Calculated properties

crystal	space group	case	functional	remark	result	observed
Y2CoAl4Ge2	-	thin (001)-oriented layer, thickness ≈ 10 Å, indices referred to the ordered cell, Sc substituted for the outermost Y	DFT (PBEsol)	-	electron work function 3.41 eV	-
LaZnAl	#12	-	r2SCAN meta-GGA	-	lattice parameter a 10.74 Å; unit-cell edge length b 4.664 Å; c-axis lattice parameter 7.679 Å	-
Ca2W2N5	C2/m	(001) surface, 5.7 Å film	HSE06 hybrid DFT	doubtful	electron work function 2.15 eV	-
Ni3In7	#229	Pb_In (4-fold site), sublattice concentration 1/28	SG4	doubtful: it includes the strain energy of another functional's geometry	substitution energy E_sub 0.35 eV	-
P2S3	#31	atomically thin sheet, 3-layer	HSE06+D3	-	computed E_g 3.42 eV	-
Y2Ni2Te	#187	(11-20)-oriented surface, slab thickness = 8.0 Å	r2SCAN meta-GGA	-	computed E_g 0.00 eV	-
In2AlSb3	Cm	-	DFT (PBEsol)	-	computed E_g 0.00 eV	-
Cs2LiCrBr6	#164	(10-10)-oriented surface, slab thickness = 12.9 Å	PBEsol+DMFT	-	maximum long-time d-shell magnetic moment in the paramagnetic phase 3.161 μB; highest instantaneous on-site magnetic moment of the d electrons 3.331 μB	-
WAl4	#1	-	AM05	-	DOS within ~0.4 eV of E_F 0.334 states/eV per atom	-
Heusler FeCo2Ge	-	-	r2SCAN+rVV10	-	DOS within ~0.4 eV of E_F 0.238 states/eV per atom; largest on-site spin moment 3.143 μB	-
ordered Nb2BSn0.5Ge0.5	#187	(11-20)-oriented surface, slab thickness = 4.9 Å	r2SCAN meta-GGA	-	average nearest-neighbor distance 2.324 Å; slab thickness d between the centres of the outermost atoms 3.357 Å; separation of the closest pair of atoms 2.143 Å	-
Ba2Au3	#166	-	PET-OMAD-S (machine-learned potential)	-	volume 30.7 A^3/atom	-
Y6Zn3Si2Ge	C2/m	-	WC	doubtful: it includes the strain energy of another functional's geometry	ΔH_f -0.55 eV per atom	-
skutterudite SrRu4Sb12	-	-	HSE06 hybrid DFT	-	DOS within ~0.4 eV of E_F 0.483 states/eV per atom	-
CsKIn2I4	P2/m	neutral In vacancy (site 1 of 2), 32-atom cell	DD-RSH-CAM	-	total spin magnetic moment of the cell 1 μB; largest on-site spin moment 0.088 μB	-
Cs2SrMnBr6	#164	neutral Sr_i, relative to the pure elements, supercell of 30 atoms	r2SCAN meta-GGA	-	formation enthalpy 1.22 eV	-
TiAgAl2	#99	(110)-oriented surface, slab thickness = 10.5 Å	MS-B86bl	-	DOS within ~0.2 eV of E_F 0.582 states/eV per atom	-
Ca2Pt3PdSi4	C222	neutral Pd-on-Pt antisite (4-fold site), 30-atom cell	r2SCAN meta-GGA	-	mean outward displacement of first-shell atoms from the defect site 0.021 Å; largest host-atom relaxation distance 0.025 Å	-
BaAg2Al2	#139	-	r2SCAN meta-GGA	-	lattice parameter a 4.482 Å; c-axis lattice parameter 11.90 Å; density 5.653 g/cm^3; average nearest-neighbor distance 2.826 Å; separation of the closest pair of atoms 2.650 Å	-
Ruddlesden–Popper Sr3Ti2O7	#139	Ir_Sr (9-fold site), sublattice concentration 1/12	r2SCAN meta-GGA	-	substitution energy E_sub 8.48 eV	-
Ta4CoAl	#124	(101)-oriented surface, slab thickness = 7.8 Å	r2SCAN meta-GGA	-	surface formation energy 2.80 J m⁻²	-
FeNiB	#62	Ga_B, Ga doping level: 25%	DFT (PBEsol)	-	DOS within ~0.4 eV of E_F 0.664 states/eV per atom; DOS spin polarization near E_F -44.05 %; total spin magnetic moment of the cell 9.571 μB; largest on-site spin moment 2.386 μB	-
La6NbO12	#148	-	HSE06 hybrid DFT	-	DOS within ~0.4 eV of E_F 0.712 states/eV per atom	-
ZrTi2Nb2N5	#107	-	PET-OMAD-S (machine-learned potential)	without LO-TO splitting	highest-frequency Γ mode without LO–TO splitting 617 1/cm	-
RbAsO2	Pbcm	neutral As vacancy, 32-atom cell	r2SCAN meta-GGA	-	total spin magnetic moment of the cell 1 μB; largest on-site spin moment 0.431 μB	-
KNaLaNbO5	#129	Hf_Nb, sublattice concentration 1/4	HSE06 hybrid DFT	doubtful: the cell isn't fully relaxed	substitution energy E_sub 2.19 eV	-
TeS2	#5	atomically thin sheet, 1-layer slab	r2SCAN+D4	-	electron affinity (EA) 3.81 eV	-
CaInVF6	#149	-	HSE06 hybrid DFT	-	computed E_LUMO − E_HOMO 3.207 eV; largest on-site spin moment 1.657 μB	-
RhAsSe	P213	-	HSE06 hybrid DFT	-	computed E_g 1.56 eV	-
La2GeI2	#164	atomically thin sheet, 3-layer	DFT-LDA	-	electron affinity (EA) 4.78 eV	-
In2AlP3	#20	neutral In_Al, relative to the pure elements, supercell of 24 atoms	DFT (PBEsol)	-	formation enthalpy 0.83 eV	-
OII-HfO2	-	Co_Hf, Co doping level: 25%	GW (G0W0 from r2SCAN)	doubtful: the cells may be in different spin or electronic states, so their differences needn't come from the stated change	computed largest gap near E_F 1.441 eV; computed E_LUMO − E_HOMO 1.441 eV	undoped HfO2 (phase not stated): band gap = 5.8 eV (approximate)